Calculated properties

Zr3Co(010) (Cmcm), no spin by GGA-PBEsol → surface energy per unit area 1.57 J/m²
Ti3SiC2(20-21) (P63/mmc) by r2SCAN meta-GGA → surface energy per unit area 2.22 J/m²
ZrWN2(112) (Pnma) by r2SCAN meta-GGA → surface energy per unit area 1.92 J/m²
BiPt3O4(310) (Pm-3n) by GGA-PBEsol (remark: perhaps lowered by a distortion) → surface energy per unit area 0.34 J/m²
Ni2B(111) (I4/mcm), no spin by r2SCAN meta-GGA → surface energy per unit area 2.59 J/m²
Pb3YBiSe3(110) (Pm-3m) by r2SCAN+rVV10 → surface energy per unit area 0.36 J/m²
FeInO3(121) (Pnma) by r2SCAN meta-GGA → surface energy per unit area 1.15 J/m²
CdBr2Cl3 (P-1), (10-2) surface by r2SCAN+rVV10 → surface energy per unit area 0.22 J/m²
LaYO3(010) (Cm) by r2SCAN meta-GGA → surface energy per unit area 1.25 J/m²
Ca3Pm3TlCSbN (P4mm), (100) surface by r2SCAN meta-GGA → surface energy per unit area 0.88 J/m²
ZnHf2O5(001) (Cmcm) by r2SCAN meta-GGA → surface energy per unit area 1.09 J/m²
Cu2MgGeSe4(121) (I-4) by r2SCAN+rVV10 → surface energy per unit area 0.62 J/m²
Al2V3O6(131) (C2/m) by r2SCAN+U → surface energy per unit area 1.28 J/m²
Cs2SbICl5 (P4/mmm), (102) surface by r2SCAN meta-GGA → surface energy per unit area 0.11 J/m²
MgAgBi (Pnma), (111) surface by r2SCAN+rVV10 → surface energy per unit area 0.59 J/m²
PbZn2O4 (Imma), (110) surface by r2SCAN meta-GGA → surface energy per unit area 0.94 J/m²
Cu2ZnFeAl3Te8 (P-421m), (104) surface by r2SCAN+rVV10 → surface energy per unit area 0.53 J/m²
AlB2-type ZrB2(10-11) (P6/mmm) by r2SCAN meta-GGA → surface energy per unit area 2.94 J/m²
ZrGeSiO6(0001) (P312) by r2SCAN meta-GGA → surface energy per unit area 1.68 J/m²
LiTaNb2N4(021) (Pbcn) by r2SCAN meta-GGA → surface energy per unit area 2.41 J/m²
fcc CoH(211) by r2SCAN meta-GGA (remark: may be polar) → surface energy per unit area 1.84 J/m²
MgPdTe(100) (F-43m) by r2SCAN+rVV10 → surface energy per unit area 0.85 J/m²
Na2HgO2(001) (I4/mmm) by r2SCAN meta-GGA → surface energy per unit area 0.40 J/m²
Sr8Ru4WTeO24(101) (P2/m) by r2SCAN meta-GGA → surface energy per unit area 0.91 J/m²
Hf3Ta3Bi2 (R32), (12-32) surface by r2SCAN meta-GGA → surface energy per unit area 1.34 J/m²
Rh2CCl2(10-11) (P-3m1) by r2SCAN meta-GGA (remark: perhaps lowered by a distortion) → surface energy per unit area 0.33 J/m²
Re3HSe4(100) (Cmcm) by r2SCAN+rVV10 (remark: may be polar) → surface energy per unit area 0.54 J/m²
FeTaO4(100) (Pmc21) by r2SCAN meta-GGA → surface energy per unit area 0.25 J/m²
BaZrO3(112) (I4/mcm) by r2SCAN meta-GGA → surface energy per unit area 1.32 J/m²
Mo2MnB2(221) (P4/mbm) by r2SCAN+rVV10 → surface energy per unit area 3.63 J/m²
Na6Cd2O2(O2)3(10-11) (P-6m2) by r2SCAN+rVV10 (remark: perhaps lowered by a distortion) → surface energy per unit area 0.96 J/m²
Mn6Zn2CN(201) (P4/mmm) by r2SCAN meta-GGA → surface energy per unit area 1.66 J/m²